Computed values

Formula & Space group & Case & Theory & Tc (anisotropic Eliashberg, r2SCAN, any SOC correction included) [K] \\
\hline
delta′-NbN & P63/mmc & - & anisotropic Eliashberg theory in r²SCAN & 0.0 \\
nickel silicide (Ni₄Si) & I4/m, no. 87 & - & anisotropic Eliashberg theory in r²SCAN & 0.0 \\
scandium zirconium nitride (Sc₄ZrN₄) & Cm, no. 8 & spin-orbit: if heavy & anisotropic Eliashberg theory in r²SCAN & 0.2 \\
BaCd4Ge2 & P42/mnm & spin-orbit: if heavy & anisotropic Eliashberg theory in r²SCAN & 3.4 \\
CaPdIn intermetallic & P-62m, no. 189 & spin-orbit: if heavy & anisotropic Eliashberg theory in r²SCAN & 0.9 \\
Zr₃SiO & Cmcm, no. 63 & - & anisotropic Eliashberg theory in r²SCAN & 0.0 \\
zinc scandium sulfide (ZnSc₆S₄) & Cmcm, no. 63 & - & anisotropic Eliashberg theory in r²SCAN & 0.5 \\
BaZnIn & C2/m & - & anisotropic Eliashberg theory in r²SCAN & 5.4 \\
LiSc4Al3 & Im-3m & spin-orbit: if heavy & anisotropic Eliashberg theory in r²SCAN & 0.0 \\
scandium aluminum germanide (ScAl₂Ge) & I4/mmm, no. 139 & - & anisotropic Eliashberg theory in r²SCAN & 0.0 \\
ZrGeSi & Cmcm & spin-orbit: if heavy & anisotropic Eliashberg theory in r²SCAN & 0.0 \\
strontium indium germanide (Sr₃In₂Ge) & Cmcm, no. 63 & - & anisotropic Eliashberg theory in r²SCAN & 0.0 \\
scandium ruthenium silicide (ScRuSi) & Pnma, no. 62 & spin-orbit: if heavy & anisotropic Eliashberg theory in r²SCAN & 4.7 \\
Ti₂Ge₃Si & Amm2, no. 38 & spin-orbit: if heavy & anisotropic Eliashberg theory in r²SCAN & 0.0 \\
NiCu2Zn & P4/mmm & - & anisotropic Eliashberg theory in r²SCAN & 0.0 \\
sodium zinc germanide (NaZnGe) & Imm2, no. 44 & - & anisotropic Eliashberg theory in r²SCAN & 5.8 \\
zirconium vanadium carbide (ZrVC₂) & R-3m, no. 166 & - & anisotropic Eliashberg theory in r²SCAN & 13.0 \\
titanium gallium oxide (Ti₃GaO) & Cmcm, no. 63 & spin-orbit: if heavy & anisotropic Eliashberg theory in r²SCAN & 3.3 \\
Sc3MgO & Pm-3m & - & anisotropic Eliashberg theory in r²SCAN & 0.0 \\
yttrium zirconium nitride (YZr₃N₄) & R-3m, no. 166 & spin-orbit: if heavy & anisotropic Eliashberg theory in r²SCAN & 9.3 \\
Ti₄C₃O & R-3m, no. 166 & - & anisotropic Eliashberg theory in r²SCAN & 10.4 \\
zirconium silicide (Zr₂Si) & I4/mcm, no. 140 & - & anisotropic Eliashberg theory in r²SCAN & 0.0 \\
sodium scandium sulfide (NaSc₂S₃) & C2/m, no. 12 & spin-orbit: if heavy & anisotropic Eliashberg theory in r²SCAN & 0.1 \\
DyNiZn intermetallic & P-62m, no. 189 & - & anisotropic Eliashberg theory in r²SCAN & 2.4 \\
thulium aluminum germanide (TmAl₂Ge₂) & P-3m1, no. 164 & - & anisotropic Eliashberg theory in r²SCAN & 0.0 \\
Sc₅SiSe₅ & C2/m, no. 12 & - & anisotropic Eliashberg theory in r²SCAN & 0.0 \\
lithium ruthenium silicide (LiRu₂Si) & Fm-3m, no. 225 & - & anisotropic Eliashberg theory in r²SCAN & 6.4 \\
Li5Ba3Cu2 & P4/mbm & - & anisotropic Eliashberg theory in r²SCAN & 0.0 \\
niobium copper silicide (Nb₂CuSi₂) & Immm, no. 71 & - & anisotropic Eliashberg theory in r²SCAN & 0.3 \\
Ni4CuAl3 & Cmmm & spin-orbit: if heavy & anisotropic Eliashberg theory in r²SCAN & 0.0 \\
Zr8N5 & R-3m & - & anisotropic Eliashberg theory in r²SCAN & 5.9 \\
Ni₃RhZn₄ intermetallic & Pmmm, no. 47 & - & anisotropic Eliashberg theory in r²SCAN & 0.0 \\